First-principles data

| Compound | Symmetry | System | Theory | Remark | ¹⁷O quadrupole coupling constant [MHz] |
|---|---|---|---|---|---|
| θ-Al2O3 | C2/m | N on O's site next to Si on Al's site, charge +1, spin 1/2, on the Al site with 4 O at a mean 1.77 Å and the O site with 3 Al at a mean 1.79 Å, about C1 symmetry, nucleus: O with 1 Si at 1.64 Å and 2 Al at 1.97 to 1.98 Å, 2.69 Å from the atom with the most spin | PBEsol on HSE06 geometries | the sign means little, as η is near 1 | -3.62 |